Calculated properties

crystal, case, method, remark, harmonic vibrational frequency [cm^-1]
low-cristobalite SiO₂(101) (single-silanol coverage: 4.9 nm⁻²), "gain peak (mostly the rock of CH3 bonded to N) in the infrared difference spectrum (after less before, reacting groups only, field normal to the surface, 20 cm-1 line width) of the step O-HfCl3* + Me2NNH2 → O-HfCl2(NHNMe2)* + HCl (earlier: HfCl4 binds at O-H and loses Cl as HCl), cell area 1.6 nm²", r²SCAN+rVV10, such values missed their lab check in r2SCAN+rVV10; the product may have lower forms, 1261